## Sn2AsTe (P-3m1), Se substituting for Te (site 2 of 2), 1 in 9
DFT-LDA results
remark: doubtful: it includes the strain energy of another functional's geometry
substitutional energy: -0.23 eV

## KLaFe₂O₆ (P4/mmm), Zn on the Fe site (ZnFe), 1 out of 8
HSE results
near-Fermi-level density of states (DOS, window half-width ≈ 0.4 eV): 0.068 states/eV per atom
electron spin polarization in an energy window around EF: 93.51 %
total spin magnetic moment of the cell: 26 μB
maximum spin magnetic moment on a single atom: 3.667 μB

## (100)-oriented Co₂Ni surface (I4/mmm), 4.9 Å thick film
DFT-LDA results
remark: doubtful: it includes the strain energy of another functional's geometry
surface energy per unit area: 3.33 J/m²

## SrZn₃Ga (I4mm), neutral interstitial Zn (Znᵢ), 25-atom supercell, elemental reference states
HSE results
remark: doubtful: it includes the strain energy of another functional's geometry
defect formation enthalpy ΔHf: 1.39 eV

## Ta2VRu5 (Pbam), (100) surface, 13.3 Å film
HSE results
remark: doubtful: it includes the strain energy of another functional's geometry
surface energy per unit area: 3.27 J/m²

## LT-TiPtGe, Cr on the Ge site (CrGe), 1 out of 8
HSE results
substitutional energy: 3.34 eV

## (010)-oriented PdZn₅ surface (Cmmm), 5.8 Å thick film
AM05 results
vacuum work function: 3.31 eV

## (110)-oriented TiNb surface (I4/mmm), 11.4 Å thick film
HSE results
computed electronic band gap: 0.00 eV

## RbCuO (I4/mmm), Ra on the Rb site (RaRb), 1 out of 12
PBEsol0 results
computed energy gap between occupied and unoccupied states: 0.000 eV

## Ga₂AlAs₃ (R3), neutral As vacancy (VAs) (site 3 of 4), 48 atoms/cell
DD-r2SCANH results
maximum spin magnetic moment on a single atom: 0.095 μB

## CaMgCu2P2 (P-3m1)
PET-OMAD-S (machine-learned potential) results
elastic tensor component C44: 39.34 GPa
polycrystalline Poisson's ratio ν (Hill average): 0.245
longitudinal sound speed in the polycrystalline material: 5.941 km/s
S-wave velocity of the polycrystalline material: 3.454 km/s
Debye characteristic temperature from elastic data: 449.7 K

## (110)-oriented Zr₅TiZn₄ surface (P4/mmm), 4.6 Å thick film
optB88-vdW results
remark: doubtful: it includes the strain energy of another functional's geometry
surface energy per unit area: 1.73 J/m²

## RuCo2Ni2RhAl6 (Pmm2)
HSE results
volume per atom: 12.2 A^3/atom

## Al2O3 (Pbcn), Mo substituting for Al, 6.25% Mo
TM results
total spin magnetic moment of the cell: 1 μB

## (001)-oriented LiScSi₂O₆ clinopyroxene surface (C2/c), 5.0 Å thick film
MS-PBEl results
computed electronic band gap: 3.59 eV

## (001)-oriented Cs₂AgCl surface (Cmcm), 9.8 Å thick film
r²SCAN results
electron affinity: 1.56 eV